Calculated properties

crystal	symmetry	system	method	remark	result
m-HfO$_{2}$($\bar{1}$11)-supported Ru_4 cluster (bare support)	-	best structure from the search, no reaction with the substrate	HSE06+D3(BJ)//r²SCAN+rVV10	the same calculation in r2SCAN+rVV10 missed its lab check; rests on an intact structure that is metastable against reacting with the surface; the program warned about an electronic state	E$_{b}$ = [n E$_{adatom}$/slab − E$_{cluster}$/slab − (n − 1) E$_{slab}$]/n 1.29 eV
a-InGaZnO$_{4}$ obtained at a quenching rate of 3 K ps⁻¹	-	O atom (bonded to 3 In and 1 Ga; 2.38 Å from the defect) at interstitial H (charge +1; as a hydroxyl; nearest metals Zn at 2.4 Å, In at 2.6 Å, In at 2.7 Å, In at 2.8 Å and In at 2.8 Å)	LAK on r²SCAN geometries	such values missed their lab check; a learned potential made the glass	NQCC C_Q for ¹⁷O -3.44 MHz
cubic Y$_{2}$O$_{3}$	-	point defect $\mathrm{Ba_{Y}}$, Wyckoff 8a site, 6-fold coordinated by O, mean neighbour distance 2.28 Å	DD-RSH-CAM	a charge may not be stable; the host's gap may be too wide; this method missed its lab check	(+1/0) CTL above the VBM 1.81 eV; donor ionization energy (+1/0) 5.27 eV; acceptor ionization energy (0/-1) 1.98 eV; (0/-1) CTL below the CBM 5.10 eV
the gas-phase reaction SiI3OCH(CH3)2 → CH3CHCH2 + SiI3OH	-	-	r²SCAN-D4//PBE0-D3(BJ)	not checked against measurements	reaction enthalpy Δ$_{r}$H at T = 298 K 74.1 kJ/mol
CH* dissociation to C* and H* on the Al/Sc termination of Al$_{3}$Sc(111)	-	-	RPBE//rev-vdW-DF2	-	barrier height from the adsorbed reactant to the transition state 1.54 eV
gaseous TiCl(OH)	-	name: chloro(hydroxo)titanium	ωB97X-D3(BJ)	-	d(Ti–Cl) 2.267 Å; d(Ti–O) 1.813 Å; angle Cl-Ti-O 172 degrees
Bi2Ir2O7	Fd-3m	r2SCAN structure	HSE06 + Boltzmann transport with a constant mean free path	not checked against measurements	transverse orbital magnetoresistance ratio averaged over three axes for field times mean free path of 100 T nm 1.4 %; transverse orbital magnetoresistance ratio averaged over three axes for field times mean free path of 1000 T nm 16 %; longitudinal orbital MR (three-axis average, field × mean free path = 100 T nm) 0.28 %; longitudinal orbital MR (three-axis average, field × mean free path = 1000 T nm) 6.1 %
gaseous RuS	-	name: ruthenium monosulfide	ωB97M-V without VV10//ωB97X-D3(BJ)	-	dipole moment 4.56 D